First-principles data

transition-state theory on HSE06-D3(BJ)//r2SCAN+rVV10 predicts that the reaction GaCl3 → GaCl2* + Cl* at a full inhibitor layer of (dimethylamino)trimethylsilane (bound by SiMe3(NMe2) + H* → SiC3H9* + C2H7N; 2.5 per nm²) on amorphous HfO<sub>2</sub> surface with an OH density of 6.7 nm⁻² (at a gas pressure of 10 Pa, in a 1.19 nm² simulation cell) (remark: not checked against measurements; one patch of a glass that a learned potential made; the product can fall back, so it assumes a further step that takes 1 s; with estimated vibrations) has a lg(r<sub>net</sub> / s⁻¹) per site, competing pathways excluded, T = 150 °C of -15.3, a lg(r<sub>net</sub> / s⁻¹) per site, competing pathways excluded, T = 250 °C of -12.3 and a lg(r<sub>net</sub> / s⁻¹) per site, competing pathways excluded, T = 350 °C of -10.2.
HSE06-D3(BJ)//r2SCAN+rVV10 gives the reaction AlHMe2 → AlC2H6* + H* (AlHMe2 = hydridodimethylaluminium) at a full inhibitor layer of (dimethylamino)trimethylsilane (bound by SiMe3(NMe2) + H* → SiC3H9* + C2H7N; 2.8 per nm²), less one molecule per cell, on amorphous SiO2 with 4.1 OH per nm² (1.45 nm² cell) (remark: not checked against measurements; one patch of a glass that a learned potential made; the slab has a lower form) an apparent barrier (transition state vs. separated reactants) of -0.20 eV, a reaction barrier from the adsorbed state of 0.78 eV, a ΔE<sub>TS</sub>, inhibited minus uninhibited surface, each at its best site of 0.00 eV and a reaction energy from the separated reactants to the adsorbed products of -1.39 eV.
transition-state theory on optB88-vdW//r2SCAN+rVV10 predicts that the reaction Mo(MeCp)(CO)2(NO) → O* + C8H7MoNO2* (Mo(MeCp)(CO)2(NO) = dicarbonyl(methylcyclopentadienyl)(nitrosyl)molybdenum) at a full inhibitor layer of butanethiol (bound by BuSH → C4H9S* + ½ H2; 6.1 per nm²), less one molecule per cell, on clean W(110) (at a gas pressure of 10 Pa, in a 1.48 nm² simulation cell) (remark: not checked against measurements; a spectator ligand has slipped on or left its metal; from a constrained structure, not a true saddle; the inhibitors move aside, over an unknown barrier; the reference layer relaxed to a lower form; the top may be a constrained point on the way into the layer; with estimated vibrations) has a lg(r<sub>net</sub> / s⁻¹) per site, competing pathways excluded, T = 150 °C of -17.6, a lg(r<sub>net</sub> / s⁻¹) per site, competing pathways excluded, T = 250 °C of -14.6 and a lg(r<sub>net</sub> / s⁻¹) per site, competing pathways excluded, T = 350 °C of -12.6.
r2SCAN+rVV10 gives the reaction 2 SiC4H11O3* → SiC4H12O3* + C4H9 + SiHO3* at a full inhibitor layer of butyltrihydroxysilane (bound by Si(nBu)(OH)3 → SiC4H11O3* + ½ H2; 5.6 per nm²) on TiN(100) (clean surface) (1.78 nm² supercell) (remark: this method missed its lab check on layers' densities and losses; other bonds change too) an activation barrier of 3.27 eV.
optB88-vdW//r2SCAN+rVV10 predicts that the reaction [C4H9S]* + Ru(acac)2(CO)2 → acac* + [C4H9S]Ru(acac)(CO)2 (Ru(acac)2(CO)2 = bis(acetylacetonato)dicarbonylruthenium) at a full inhibitor layer of butanethiol (bound by BuSH → C4H9S* + ½ H2; 6.1 per nm²), less one molecule per cell, on clean Cu(111) (1.48 nm² supercell) (remark: not checked against measurements; a lower path may exist; a surface atom is drawn up, over an unknown barrier; an inhibitor lifts off the surface, over an unknown barrier; from a constrained structure, not a true saddle) has an apparent barrier (transition state vs. separated reactants) of 3.03 eV and a reaction barrier from the adsorbed state of 4.24 eV.
r2SCAN+rVV10 predicts that the reaction ZnEt2 → ZnEt* + Et* (ZnEt2 = diethylzinc) at a full inhibitor layer of butanethiol (bound by BuSH → C4H9S* + ½ H2; 5.9 per nm²), less one molecule per cell, on clean Mo(110) (1.54 nm² supercell) (remark: not checked against measurements) has a reaction energy from the separated reactants to the adsorbed products of -1.59 eV.
transition-state theory on optB88-vdW//r2SCAN+rVV10 gives tricarbonyl(trimethylenemethane)ruthenium adsorbed on a full inhibitor layer of (dimethylamino)dimethyl(octyl)silane (bound by SiMe2(nOct)(NMe2) → SiC12H28N* + ½ H2; 1.9 per nm²) on clean Ru(0001) (at a gas pressure of 10 Pa, in a 1.57 nm² simulation cell) (remark: not checked against measurements; it binds more strongly between the inhibitors; with estimated vibrations) a common logarithm of the fraction of sites occupied by the intact molecule at equilibrium at 250 °C, disregarding reactions of -3.2.
optB88-vdW//r2SCAN+rVV10 gives the reaction [C2H5S2]* + MoCl5 → Cl* + [C2H5S2]MoCl4 at a full inhibitor layer of 1,2-ethanedithiol (bound by ethanedithiol + OH* → C2H5S2* + H2O; 2.7 per nm²) on amorphous Al<sub>2</sub>O<sub>3</sub> surface with an OH density of 7.2 nm⁻² (1.11 nm² supercell) (remark: not checked against measurements; an unconfirmed saddle; one patch of a glass that a learned potential made; the slab has a lower form) an apparent barrier (transition state vs. separated reactants) of -1.24 eV and a reaction barrier from the adsorbed state of 0.22 eV.
HSE06-D3(BJ)//r2SCAN+rVV10 predicts that the reaction Ir(MeCp)(chd) → Ir(MeCp)* + chd (Ir(MeCp)(chd) = (1,3-cyclohexadiene)(methylcyclopentadienyl)iridium) on amorphous Si3N4 with 4.3 NH2 and 4.3 NH per nm² (1.16 nm² cell) (remark: r2SCAN+rVV10 missed its lab check on barriers; a higher saddle may lie on the way; a lower path may exist; its edge-sharing tetrahedra may be unusually reactive; one patch of a glass that a learned potential made; the saddle covers only part of the step; the slab has a lower form) has a reaction barrier from the adsorbed state of 3.32 eV and an apparent barrier (transition state vs. separated reactants) of 2.26 eV.